[DFT-r2SCAN] Zr3ScN in Pm-3m: bulk elastic modulus = 128 GPa
[r2SCAN+rVV10] Cs2AuIn3Te6 in C2/c: bulk elastic modulus = 23 GPa
[DFT-r2SCAN] Y3InN4 in I4/mmm: bulk elastic modulus = 168 GPa
[r2SCAN+U] VTiO3 in R3c: bulk elastic modulus = 195 GPa
[r2SCAN+U] Ni5SiO8 in F-43m: bulk elastic modulus = 203 GPa
[r2SCAN+U+rVV10] TiCl2 in Cmcm: bulk elastic modulus = 25 GPa
[r2SCAN+D4] ScSiTe in P-3m1: bulk elastic modulus = 37 GPa
[r2SCAN+rVV10] Ir2ZnTe4 in Fd-3m: bulk elastic modulus = 86 GPa
[DFT-r2SCAN] TiGeO4 in Pmmm: bulk elastic modulus = 239 GPa
[DFT-r2SCAN] Ti4P3S in P6_3/mmc: bulk elastic modulus = 137 GPa
[DFT-r2SCAN] Ti2ZnN in P63/mmc: bulk elastic modulus = 153 GPa
[DFT-r2SCAN] Sn7Pt2Bi2Er9SmGe2SiO42 in C2/m: bulk elastic modulus = 199 GPa